Calculated properties

triclinic NbS3 | HSE06+SOC | 600 K thermoelectric power (TEP) without doping -584 μV/K | 900 K thermoelectric power (TEP) without doping -451 μV/K
ordered Mg0.25Cd0.75Te in I-42m, tetragonal, mobile holes (h⁺) | r²SCAN+SOC | thermopower S with 1e+18 carriers/cm³ at 300 K 492 μV/K | thermopower S with 1e+19 carriers/cm³ at 300 K 296 μV/K | thermopower S with 1e+20 carriers/cm³ at 300 K 124 μV/K | thermopower S with 1e+21 carriers/cm³ at 300 K 36 μV/K
Gd2O3 in R-3c, rhombohedral, temperature: 300 K | r2SCAN meta-GGA | median mean free path Λ of thermal energy carriers 87 nm | median speed of heat-carrying phonons 2.6 km/s | median lifetime of heat-carrying phonons 29 ps
scheelite-type SrCrO4, temperature: 300 K | r2SCAN meta-GGA | frequency ω at which the normalized cumulative κL of 100 nm grains reaches 50% 77 cm-1 | frequency ω at which the normalized cumulative κL of 100 nm grains reaches 90% 203 cm-1